| crystal | symmetry | theory | result |
|---|---|---|---|
| D019 Ni3In | - | r²SCAN | nickel 3d occupation number per atom 8.9; occupied Ni 3d band centre relative to EF -1.74 eV; indium 5s occupation number per atom 1.3; occupied In 5s band centre relative to EF -6.52 eV; indium 5p occupation number per atom 2.5; occupied In 5p band centre relative to EF -3.78 eV |
| triclinic KCdCo2Cl8 | P-1 | r2SCAN+U+rVV10 | potassium 3p occupation number per atom 6.0; occupied K 3p band centre relative to the VBM -12.07 eV; cadmium 4d occupation number per atom 10; occupied Cd 4d band centre relative to the VBM -6.99 eV; cobalt 3d occupation number per atom 7.1; occupied Co 3d band centre relative to the VBM -3.46 eV |
| zeta-Mn2N | - | r²SCAN | manganese 3d occupation number per atom 5.5; occupied Mn 3d band centre relative to EF -3.19 eV; nitrogen 2p occupation number per atom 4.4; occupied N 2p band centre relative to EF -5.83 eV |
| monoclinic BaIn2Sn | P21/m | r²SCAN | barium 5p occupation number per atom 6.0; occupied Ba 5p band centre relative to EF -14.33 eV; indium 5s occupation number per atom 1.3; occupied In 5s band centre relative to EF -5.42 eV; indium 5p occupation number per atom 2.3; occupied In 5p band centre relative to EF -2.71 eV |
| orthorhombic Ti3Ga2Al3 | Pmmm | r²SCAN | titanium 3d occupation number per atom 3.0; occupied Ti 3d band centre relative to EF -1.59 eV; gallium 4s occupation number per atom 1.1; occupied Ga 4s band centre relative to EF -7.05 eV; gallium 4p occupation number per atom 2.4; occupied Ga 4p band centre relative to EF -3.44 eV |
| monoclinic K2CeO3 | C2/m | r²SCAN | oxygen 2p occupation number per atom 4.9; occupied O 2p band centre relative to the VBM -0.92 eV |
| rhombohedral Na4BaP2 | R-3m | r2SCAN+rVV10 | barium 5p occupation number per atom 6.0; occupied Ba 5p band centre relative to the VBM -13.14 eV; phosphorus 3p occupation number per atom 4.8; occupied P 3p band centre relative to the VBM -0.88 eV |
| SrAu4Sn6 | I-42m | r²SCAN | gold 5d occupation number per atom 9.6; occupied Au 5d band centre relative to EF -5.06 eV; tin 5s occupation number per atom 1.7; occupied Sn 5s band centre relative to EF -6.95 eV; tin 5p occupation number per atom 2.7; occupied Sn 5p band centre relative to EF -3.02 eV |
| orthorhombic W3Pt11 | Amm2 | r²SCAN | tungsten 5d occupation number per atom 4.8; occupied W 5d band centre relative to EF -3.72 eV; platinum 5d occupation number per atom 8.9; occupied Pt 5d band centre relative to EF -3.97 eV |
| monoclinic Tl2BiScTe4 | P2/m | r2SCAN+rVV10 | thallium 6s occupation number per atom 1.9; occupied Tl 6s band centre relative to the VBM -5.51 eV; thallium 6p occupation number per atom 1.1; bismuth 6s occupation number per atom 2.0; occupied Bi 6s band centre relative to the VBM -11.35 eV; bismuth 6p occupation number per atom 2.5 |
| orthorhombic Zr2Cr3Ru | Cmcm | r²SCAN | zirconium 4d occupation number per atom 3.0; occupied Zr 4d band centre relative to EF -1.97 eV; chromium 3d occupation number per atom 5.0; occupied Cr 3d band centre relative to EF -1.97 eV; ruthenium 4d occupation number per atom 7.4; occupied Ru 4d band centre relative to EF -2.59 eV |
| monoclinic Cs2NpO2Cl4 | C2/m | r2SCAN+U | oxygen 2p occupation number per atom 4.3; occupied O 2p band centre relative to the VBM -2.67 eV; chlorine 3p occupation number per atom 5.5; occupied Cl 3p band centre relative to the VBM -0.94 eV |
| TiPS | Immm | r²SCAN | titanium 3d occupation number per atom 2.8; occupied Ti 3d band centre relative to EF -2.54 eV; phosphorus 3p occupation number per atom 3.6; occupied P 3p band centre relative to EF -3.55 eV; sulfur 3p occupation number per atom 4.5; occupied S 3p band centre relative to EF -3.46 eV |
| monoclinic SrVHTeO6 | P21/c | r²SCAN | vanadium 3d occupation number per atom 3.0; occupied V 3d band centre relative to the VBM -2.94 eV; hydrogen 1s occupation number per atom 0.3; occupied H 1s band centre relative to the VBM -6.02 eV; tellurium 5s occupation number per atom 1.4; occupied Te 5s band centre relative to the VBM -7.74 eV |
| hexagonal Sc6FeSn2 | P-62m | r²SCAN | scandium 3d occupation number per atom 1.8; occupied Sc 3d band centre relative to EF -1.34 eV; iron 3d occupation number per atom 6.7; occupied Fe 3d band centre relative to EF -2.53 eV; tin 5s occupation number per atom 1.4; occupied Sn 5s band centre relative to EF -7.63 eV |
| monoclinic Ta3W | P2/m | r²SCAN | tantalum 5d occupation number per atom 4.0; occupied Ta 5d band centre relative to EF -1.90 eV; tungsten 5d occupation number per atom 5.0; occupied W 5d band centre relative to EF -2.06 eV |
| Ni2IrTe6 | P-31m | r2SCAN+rVV10 | tellurium 5p occupation number per atom 4.1; occupied Te 5p band centre relative to EF -3.57 eV |
| orthorhombic Nb2IrGa | Pmmm | r²SCAN | niobium 4d occupation number per atom 4.3; occupied Nb 4d band centre relative to EF -2.55 eV; iridium 5d occupation number per atom 7.8; occupied Ir 5d band centre relative to EF -3.38 eV; gallium 4s occupation number per atom 1.0; occupied Ga 4s band centre relative to EF -7.40 eV |
| tetragonal ScTiCoRh | P4mm | r²SCAN | scandium 3d occupation number per atom 1.9; occupied Sc 3d band centre relative to EF -2.36 eV; titanium 3d occupation number per atom 2.8; occupied Ti 3d band centre relative to EF -2.55 eV; cobalt 3d occupation number per atom 7.8; occupied Co 3d band centre relative to EF -2.43 eV |
| RbHg2InBr8 | P-1 | r2SCAN+rVV10 | indium 5p occupation number per atom 1.5; bromine 4p occupation number per atom 5.5; occupied Br 4p band centre relative to the VBM -1.54 eV |
| tetragonal LaNiCuSi2 | I-4m2 | r²SCAN | lanthanum 5d occupation number per atom 2.4; occupied La 5d band centre relative to EF -2.76 eV; lanthanum 4f occupation number per atom 0.2; occupied La 4f band centre relative to EF -2.12 eV; nickel 3d occupation number per atom 8.9; occupied Ni 3d band centre relative to EF -1.89 eV |
| tetragonal BaPd4BiP2 | P4/mmm | r²SCAN | barium 5p occupation number per atom 6.0; occupied Ba 5p band centre relative to EF -13.91 eV; palladium 4d occupation number per atom 9.3; occupied Pd 4d band centre relative to EF -3.45 eV; bismuth 6s occupation number per atom 1.8; occupied Bi 6s band centre relative to EF -11.17 eV |
| Sr2GdTaO6 | C2/m | r²SCAN | oxygen 2p occupation number per atom 5.0; occupied O 2p band centre relative to the VBM -1.82 eV |
| tetragonal Pu3Zn22 | I41/amd | r²SCAN | plutonium 6d occupation number per atom 3.8; occupied Pu 6d band centre relative to EF -2.60 eV; plutonium 5f occupation number per atom 5.5; occupied Pu 5f band centre relative to EF -0.98 eV; zinc 3d occupation number per atom 10; occupied Zn 3d band centre relative to EF -7.65 eV |
| HfCoCuIn | F-43m | r²SCAN | hafnium 5d occupation number per atom 3.3; occupied Hf 5d band centre relative to EF -2.66 eV; cobalt 3d occupation number per atom 7.8; occupied Co 3d band centre relative to EF -2.40 eV; copper 3d occupation number per atom 9.7; occupied Cu 3d band centre relative to EF -3.79 eV |
| Ba2La3Cu2CmO10 | Amm2 | r2SCAN+U | oxygen 2p occupation number per atom 5.0; occupied O 2p band centre relative to the VBM -2.30 eV |
| tetragonal Rb2SeI4 | I4/mmm | r2SCAN+rVV10 | rubidium 4p occupation number per atom 6.0; occupied Rb 4p band centre relative to the VBM -10.24 eV; selenium 4p occupation number per atom 4.0; occupied Se 4p band centre relative to the VBM -2.58 eV; iodine 5p occupation number per atom 5.4; occupied I 5p band centre relative to the VBM -1.56 eV |
| orthorhombic Ca2Au3Ga4 | Cmce | r²SCAN | gold 5d occupation number per atom 9.6; occupied Au 5d band centre relative to EF -5.24 eV; gallium 4s occupation number per atom 1.4; occupied Ga 4s band centre relative to EF -6.30 eV; gallium 4p occupation number per atom 2.5; occupied Ga 4p band centre relative to EF -3.16 eV |
| tetragonal Zn6Al | P4/nbm | r²SCAN | zinc 3d occupation number per atom 10; occupied Zn 3d band centre relative to EF -7.90 eV; aluminum 3p occupation number per atom 2.8; occupied Al 3p band centre relative to EF -3.91 eV |
| orthorhombic Sc2TaRh3 | Cmmm | r²SCAN | scandium 3d occupation number per atom 1.8; occupied Sc 3d band centre relative to EF -2.84 eV; tantalum 5d occupation number per atom 3.8; occupied Ta 5d band centre relative to EF -3.43 eV; rhodium 4d occupation number per atom 8.3; occupied Rh 4d band centre relative to EF -3.27 eV |
| Au8InSb2 | P-1 | r²SCAN | gold 5d occupation number per atom 9.7; occupied Au 5d band centre relative to EF -4.56 eV; indium 5s occupation number per atom 1.7; occupied In 5s band centre relative to EF -4.61 eV; indium 5p occupation number per atom 1.7; occupied In 5p band centre relative to EF -4.05 eV |
| rhombohedral TlLa(SO4)2 | R-3m | r²SCAN | lanthanum 4f occupation number per atom 0.2; occupied La 4f band centre relative to the VBM -1.93 eV; sulfur 3p occupation number per atom 1.2; occupied S 3p band centre relative to the VBM -5.91 eV; oxygen 2p occupation number per atom 4.8; occupied O 2p band centre relative to the VBM -2.66 eV |